First-principles data

Si0.53125Ge0.46875/Ge0.96875Sn0.03125 on Ge(001) | HSE06+SOC | conduction-band offset (Ge0.96875Sn0.03125 minus Si0.53125Ge0.46875): 0.339 eV | valence-band offset (Si0.53125Ge0.46875 minus Ge0.96875Sn0.03125): -0.371 eV | theoretical Eg(Si0.53125Ge0.46875): 0.646 eV | theoretical Eg(Ge0.96875Sn0.03125): 0.614 eV
Al0.75Ga0.25As0.3125Sb0.6875/Al0.25Ga0.75Sb heterostructure on GaSb(001) | HSE06+SOC | conduction-band offset (Al0.25Ga0.75Sb minus Al0.75Ga0.25As0.3125Sb0.6875): -0.073 eV | valence-band offset (Al0.75Ga0.25As0.3125Sb0.6875 minus Al0.25Ga0.75Sb): -0.309 eV | theoretical Eg(Al0.75Ga0.25As0.3125Sb0.6875): 1.261 eV | theoretical Eg(Al0.25Ga0.75Sb): 0.880 eV
Si0.84375Ge0.15625/Si0.5Ge0.5 on Si(110) | HSE06+SOC | conduction-band offset (Si0.5Ge0.5 minus Si0.84375Ge0.15625): 0.068 eV | valence-band offset (Si0.84375Ge0.15625 minus Si0.5Ge0.5): -0.368 eV | theoretical Eg(Si0.84375Ge0.15625): 0.993 eV | theoretical Eg(Si0.5Ge0.5): 0.693 eV
AlP0.125Sb0.875/GaSb heterostructure on InAs(110) | HSE06+SOC | conduction-band offset (GaSb minus AlP0.125Sb0.875): -0.277 eV | valence-band offset (AlP0.125Sb0.875 minus GaSb): -0.548 eV | theoretical Eg(AlP0.125Sb0.875): 1.444 eV | theoretical Eg(GaSb): 0.619 eV
Al0.5Ga0.5As0.625Sb0.375/GaAs0.4375Sb0.5625 on InP(001) | HSE06+SOC | conduction-band offset (GaAs0.4375Sb0.5625 minus Al0.5Ga0.5As0.625Sb0.375): -0.326 eV | valence-band offset (Al0.5Ga0.5As0.625Sb0.375 minus GaAs0.4375Sb0.5625): -0.369 eV | theoretical Eg(Al0.5Ga0.5As0.625Sb0.375): 1.388 eV | theoretical Eg(GaAs0.4375Sb0.5625): 0.693 eV
In0.3125Al0.6875As/Al0.9375Ga0.0625As0.6875Sb0.3125 heterostructure on InP(001) | HSE06+SOC | conduction-band offset (Al0.9375Ga0.0625As0.6875Sb0.3125 minus In0.3125Al0.6875As): 0.040 eV | valence-band offset (In0.3125Al0.6875As minus Al0.9375Ga0.0625As0.6875Sb0.3125): -0.225 eV | theoretical Eg(In0.3125Al0.6875As): 1.709 eV | theoretical Eg(Al0.9375Ga0.0625As0.6875Sb0.3125): 1.524 eV
Sr0.5Pb0.5HfO3/SrZrO3 on SrZrO3(001) | a dielectric-dependent hybrid+SOC (remark: this method failed a lab check: barrier for electrons) | conduction-band offset (SrZrO3 minus Sr0.5Pb0.5HfO3): 0.431 eV
Ge/Si0.375Ge0.625 heterostructure on Si(001) | HSE06+SOC | conduction-band offset (Si0.375Ge0.625 minus Ge): -0.169 eV | valence-band offset (Ge minus Si0.375Ge0.625): 0.406 eV | theoretical Eg(Ge): 0.455 eV | theoretical Eg(Si0.375Ge0.625): 0.693 eV
InP/In0.6875Al0.0625Ga0.25As heterostructure on InP(110) | HSE06+SOC | conduction-band offset (In0.6875Al0.0625Ga0.25As minus InP): -0.279 eV | valence-band offset (InP minus In0.6875Al0.0625Ga0.25As): -0.474 eV | theoretical Eg(InP): 1.384 eV | theoretical Eg(In0.6875Al0.0625Ga0.25As): 0.631 eV
In0.75Ga0.25As0.9375P0.0625/InAs0.5625P0.4375 heterostructure on InP0.875Sb0.125(001) | HSE06+SOC | conduction-band offset (InAs0.5625P0.4375 minus In0.75Ga0.25As0.9375P0.0625): 0.136 eV | valence-band offset (In0.75Ga0.25As0.9375P0.0625 minus InAs0.5625P0.4375): 0.128 eV | theoretical Eg(In0.75Ga0.25As0.9375P0.0625): 0.485 eV | theoretical Eg(InAs0.5625P0.4375): 0.750 eV
Al0.625Ga0.375As/GaAs heterostructure on AlAs0.875Sb0.125(001) | HSE06+SOC | conduction-band offset (GaAs minus Al0.625Ga0.375As): -0.372 eV | valence-band offset (Al0.625Ga0.375As minus GaAs): -0.375 eV | theoretical Eg(Al0.625Ga0.375As): 1.860 eV | theoretical Eg(GaAs): 1.112 eV
Si0.75Ge0.25/Si0.9375Ge0.0625 on Si(001) | HSE06+SOC | conduction-band offset (Si0.9375Ge0.0625 minus Si0.75Ge0.25): -0.061 eV | valence-band offset (Si0.75Ge0.25 minus Si0.9375Ge0.0625): 0.199 eV | theoretical Eg(Si0.75Ge0.25): 0.935 eV | theoretical Eg(Si0.9375Ge0.0625): 1.073 eV
Hg0.5625Mg0.4375S/Hg0.125Cd0.375Mg0.5S on InP(001) | HSE06+SOC | conduction-band offset (Hg0.125Cd0.375Mg0.5S minus Hg0.5625Mg0.4375S): 0.585 eV | valence-band offset (Hg0.5625Mg0.4375S minus Hg0.125Cd0.375Mg0.5S): 0.317 eV | theoretical Eg(Hg0.5625Mg0.4375S): 1.735 eV | theoretical Eg(Hg0.125Cd0.375Mg0.5S): 2.637 eV
β-AlIn0.25Ga0.75O3/β-Al0.75Ga1.25O3 heterostructure on β-AlIn0.25Ga0.75O3(−201) | a dielectric-dependent hybrid+SOC | conduction-band offset (β-Al0.75Ga1.25O3 minus β-AlIn0.25Ga0.75O3): -0.062 eV | theoretical Eg(β-AlIn0.25Ga0.75O3): 5.769 eV | theoretical Eg(β-Al0.75Ga1.25O3): 5.784 eV
Al0.0625Ga0.9375As0.1875Sb0.8125/InAs heterostructure on GaSb(001) | HSE06+SOC | conduction-band offset (InAs minus Al0.0625Ga0.9375As0.1875Sb0.8125): -0.694 eV | valence-band offset (Al0.0625Ga0.9375As0.1875Sb0.8125 minus InAs): 0.502 eV | theoretical Eg(Al0.0625Ga0.9375As0.1875Sb0.8125): 0.454 eV | theoretical Eg(InAs): 0.263 eV
In0.5Ga0.5As/Al0.5625Ga0.4375As0.625Sb0.375 heterostructure on In0.5Ga0.5As(001) | HSE06+SOC | conduction-band offset (Al0.5625Ga0.4375As0.625Sb0.375 minus In0.5Ga0.5As): 0.893 eV | valence-band offset (In0.5Ga0.5As minus Al0.5625Ga0.4375As0.625Sb0.375): -0.112 eV | theoretical Eg(In0.5Ga0.5As): 0.681 eV | theoretical Eg(Al0.5625Ga0.4375As0.625Sb0.375): 1.461 eV